Computed values

We ran HSE06 on ZnMg4O5 (#166) and found that its theoretical Eg^dir is 5.313 eV. We ran PBE0-1/3 on strontium carbonate (#160) and found that its theoretical Eg^dir is 8.084 eV.